{"compound": "otherwise H-passivated Si(110) surface", "system": "reaction Si3H8(g) → SiH(SiH3)2* + H* (dissociative adsorption) at two bonded surface atoms (bare Si and bare Si), 1.25 nm² supercell", "method": "HSE06-D3(BJ)//r²SCAN+rVV10 with a CCSD(T) cluster correction", "remark": "r2SCAN+rVV10 missed its lab check on barriers", "barrier height referenced to the adsorbed state [eV]": 0.45, "transition-state energy relative to the separated reactants [eV]": -0.21, "reverse activation energy [eV]": 2.46, "maximum uphill energy along the reaction pathway, from any state to any later one [eV]": 0.45}
{"compound": "OH-terminated α-quartz SiO2(0001) (9.7 geminal silanols/nm²)", "system": "etch step (*O)2SiF2 + H2O(g) → (*O)SiF2(OH) + *OH (H2O breaking the Si-O back bond), 1.44 nm² supercell", "method": "ωB97M-V//r²SCAN+rVV10 with a CCSD(T) cluster correction", "remark": "r2SCAN+rVV10 missed its lab check on barriers", "E(TS) − E(adsorbed state) [eV]": 1.61, "transition-state energy relative to the separated reactants [eV]": 0.93, "reverse activation energy [eV]": 1.15}
{"compound": "clean GaAs(111)B-2×2", "system": "reaction H2(g) → H* + H* (dissociative adsorption) at two atoms of one trimer (bare As and bare As), 1.66 nm² cell", "method": "rev-vdW-DF2//r²SCAN+rVV10", "remark": "r2SCAN+rVV10 missed its lab check on barriers", "barrier height referenced to the adsorbed state [eV]": 1.93, "transition-state energy relative to the separated reactants [eV]": 1.87, "reverse activation energy [eV]": 1.60}
{"compound": "otherwise H-covered Ge(001)-2×1", "system": "reaction GeH3* + H* → GeH2* + H2(g) (elimination from an adsorbed fragment; the group's H leaves with the other site's H) at neighbouring atoms of two dimers in one row (Ge-GeH3 and Ge-H), 2.56 nm² cell", "method": "RPBE//r²SCAN+rVV10", "remark": "not checked against measurements; no saddle was found", "reaction barrier [eV]": 1.88}
{"compound": "4H-SiC(0001), with one H on each top Si atom", "system": "etch step (*C)3SiH + HCl(g) → (*C)3SiCl + H2(g) (HCl replacing H), 0.98 nm² cell", "method": "rev-vdW-DF2//r²SCAN+rVV10", "remark": "r2SCAN+rVV10 missed its lab check on barriers; on the hexagonally stacked one of this polytype's two terraces", "E_act (adsorbed reactants → TS) [eV]": 1.61, "transition-state energy relative to the separated reactants [eV]": 1.49, "reverse barrier height measured from the adsorbed product state [eV]": 2.49, "effective barrier (largest energy rise from an earlier to a later state along the pathway, including desorption) [eV]": 1.61}
{"compound": "β-Si3N4(0001) with 6.0 OH and 6.0 NH per nm²", "system": "etch step (*N)2(*NH)SiF + HF(g) + H2O(g) → (*N)2SiF2···*NH2 + H2O(g) (HF adding across the Si-N back bond (to *NH), with H2O as the proton's relay), 1.50 nm² cell", "method": "HSE06-D3(BJ)//r²SCAN+rVV10 with a ωB97M-V cluster correction", "remark": "r2SCAN+rVV10 missed its lab check on barriers; a higher saddle may lie on the way; a lower path may exist; the surface is metastable, as it has a lower form", "E_act (adsorbed reactants → TS) [eV]": 1.77, "transition-state energy relative to the separated reactants [eV]": 0.72, "reverse barrier height measured from the adsorbed product state [eV]": 0.84}
{"compound": "otherwise clean Si0.5Ge0.5(001)-2×1 with its in-plane lattice constant fixed to that of Si (strain −2.0%)", "system": "reaction BH2* → BH* + H* (decomposition of an adsorbed fragment; the group's H moves to a surface Si atom that is three or more bonds from its site, and its B atom bonds to a surface Si atom that is two bonds from its site) at the two atoms of one dimer (Si-BH2 and Si-H), 2.36 nm² supercell", "method": "rev-vdW-DF2//r²SCAN+rVV10", "remark": "r2SCAN+rVV10 missed its lab check on barriers; a state with two lone dangling bonds may have a lower, spin-polarized form; one random arrangement of the alloy; the surface rearranged as it relaxed", "reaction barrier [eV]": 2.07, "reverse activation energy [eV]": 2.03}
{"compound": "clean (100) surface of TiN", "system": "reaction [CH3O]* + Ru(PhEt)(Et-chd) → [CH3O]Ru(PhEt)* + Et-chd (Ru(PhEt)(Et-chd) = (1-ethyl-1,4-cyclohexadiene)(ethylbenzene)ruthenium) at a full inhibitor layer of trimethoxy(propyl)silane (bound by Si(nPr)(OMe)3 → SiC5H13O2* + CH3O*; 1.7 per nm²), surface cell area 1.78 nm²", "method": "r²SCAN+rVV10", "remark": "not checked against measurements; a spectator ligand has slipped on or left its metal; from a constrained structure, not a true saddle; its electronic state is in doubt", "surface reaction barrier starting from the adsorbed state [eV]": 2.41}
{"compound": "amorphous HfO2 with 6.7 F per nm²", "system": "ligand transfer F* + SnCl4 → Cl* + SnFCl3, which hands Cl to a top Hf atom (originally bonded to 5 F and 1 O), 1.19 nm² cell", "method": "HSE06-D3(BJ)//r²SCAN+rVV10", "remark": "r2SCAN+rVV10 missed its lab check on barriers; a higher saddle may lie on the way; a lower path may exist; one patch of a glass that a learned potential made; the barrier may be largely the molecule's release from another site; the surface is metastable, as it has a lower form", "E(TS) − E(adsorbed state) [eV]": 0.92, "transition-state energy relative to the separated reactants [eV]": -0.35, "Ea,rev (from the adsorbed products) [eV]": 0.25, "overall activation energy with desorption included, taken as the largest climb from any state to a later one [eV]": 1.83}
{"compound": "W(110) surface, no adsorbates or surface termination groups", "system": "reaction OMe* + H* → MeOH (ligand's removal by adsorbed hydrogen; following MeOH → OMe* + H*), 1.13 nm² supercell", "method": "r²SCAN+rVV10", "remark": "not checked against measurements", "reaction barrier [eV]": 1.96, "activation energy of the reverse reaction starting from the adsorbed products [eV]": 0.20, "overall reaction barrier, maximum energy rise from any state to a subsequent state, including product desorption [eV]": 2.69}